First-principles data

Compound & Space group & System & Method & Remark & ΔE_sub [eV] \\
\hline
Ge2LaLi & Pnma & arsenic substituting for germanium (4-fold site), 1 in every 16 substituted & HSE06 & - & -0.4 \\
stannite Cu2ZnGeS4 & I-42m & In substituting for Ge, 1 in 5 & AM05 & doubtful: it includes the strain energy of another functional's geometry & -0.2 \\
Ba2LaTaO6 & R-3 & Sc substituting for Ta, 1 in 4 & PET-OMat-S (machine-learned potential) & - & 3.9 \\
GaMgZn & P-6m2 & indium substituting for zinc, 1 in every 12 substituted & r²SCAN & doubtful: the cell's symmetry or starting geometry may have kept it from a lower structure & 0.3 \\
scheelite LaNbO4 & - & germanium substituting for niobium, 1 in every 8 substituted & HSE06 & doubtful: it includes the strain energy of another functional's geometry & 6.9 \\
CdHg2Te4Zn & P-42m & boron substituting for zinc, 1 in every 4 substituted & LDA & doubtful: it includes the strain energy of another functional's geometry & 2.7 \\
Ag2AlSbTe4 & I-4 & zinc substituting for silver (site 2 of 2), 1 in every 10 substituted & LDA & doubtful: it includes the strain energy of another functional's geometry & 0.0 \\
CuIr2Mg3 & C2/m & nickel substituting for iridium, 1 in every 8 substituted & PBEsol & - & 0.2 \\
Cd2ZnSSe2 & Pm & I substituting for Se (site 3 of 4), 1 in 8 & r²SCAN & - & 1.5 \\
AsHfP & P4/nmm & zirconium substituting for hafnium, 1 in every 8 substituted & HSE06 & doubtful: the cells may differ in a second way, such as a distortion that only some of them made, so their differences needn't come from the stated change & -0.3 \\
Sb2SeY3 & P-3m1 & sulfur substituting for selenium, 1 in every 4 substituted & PBEsol & - & -0.3 \\
CaNiSi2 & C2/c & lead substituting for silicon (4-fold site), 1 in every 16 substituted & r2SCAN+rVV10+SOC & doubtful: it includes the strain energy of another functional's geometry & 1.7 \\